Simulation summary

Q: What does GGA-PBEsol give for VO$_{2}$ [I4$_{1}$/amd]?
A: The electronic density of states near the Fermi level (within about 0.4 eV) is 0.629 states/eV per atom, the spin polarization near E$_{F}$ is 90.71 %, the largest local spin magnetic moment μ$_{spin}$ is 1.048 Bohr magnetons and the E − E(Pnma) is 9.55 meV per atom.

Q: What does GGA-PBEsol give for CoLi$_{6}$Cl$_{8}$ Suzuki phase (remark: doubtful)?
A: The electronic density of states near the Fermi level (within about 0.4 eV) is 0.261 states/eV per atom and the spin polarization near E$_{F}$ is -95.31 %.

Task: estimate the GGA-PBEsol result for ordered Ta$_{0.5}$Nb$_{0.5}$C [P-6].
Answer: electronic density of states near the Fermi level (within about 0.4 eV) 0.564 states/eV per atom

Task: estimate the PW91 result for Ga$_{4}$Ti$_{5}$ [P6$_{3}$/mcm].
Answer: electronic density of states near the Fermi level (within about 0.4 eV) 1.081 states/eV per atom

Q: What does AM05 give for spinel LiTi2O4 [Fd-3m] (-1.5% biaxial strain in the (001) plane)?
A: The electronic density of states near the Fermi level (within about 0.4 eV) is 0.329 states/eV per atom.

Task: estimate the GGA-PBE result for Ga4C [R-3m] (+1% biaxial strain in the (0001) plane, other dimensions held).
Answer: electronic density of states near the Fermi level (within about 0.4 eV) 0.314 states/eV per atom, energy difference ΔE with respect to the unstrained lattice 1.126 meV per atom and average in-plane stress (σ$_{xx}$ + σ$_{yy}$)/2 (tensile > 0) 1.035 GPa

Task: estimate the GGA-PBEsol result for HfNb2CN2 [C2/c].
Answer: electronic density of states near the Fermi level (within about 0.4 eV) 0.336 states/eV per atom and energy per atom referenced to the Immm atomic arrangement -18.45 meV per atom

Task: estimate the GGA-PBEsol result for ordered Sb$_{2}$Te$_{0.5}$Se$_{0.5}$ [P-3m1] (+2.25% strain along the [0001] axis, no transverse cell relaxation) (remark: doubtful).
Answer: electronic density of states near the Fermi level (within about 0.4 eV) 0.443 states/eV per atom and energy difference ΔE with respect to the unstrained lattice 2.456 meV per atom